## reactant complex (RC) of the protolysis ScClF2(g) + HF(g) → ScF3(g) + HCl(g), total electron spin 0
ωB97X-D3(BJ) results
Sc-Cl distance (bond that the reaction breaks): 2.39 Å
Sc-Cl Mayer bond order (bond that the reaction breaks): 0.79
H-F distance (bond that the reaction breaks): 0.98 Å
H-F Mayer bond order (bond that the reaction breaks): 0.79
Sc-F distance (bond that the reaction forms): 2.20 Å
Sc-F Mayer bond order (bond that the reaction forms): 0.29